When oxygen vacancy near the SiO₂/Si(110) interface (layer: amorphous SiO₂, distance from interface 1: 3.5 Å, bonded atoms: 2 Si) is calculated with HISS (remark: one site in one model; one charge is only metastable; not converged with the cell's size; the same calculation in HSE06 missed its lab check), the transition level above valence band of Si (+2/+1) is -0.47 eV and the transition level above valence band of Si (+2/0) is -1.02 eV.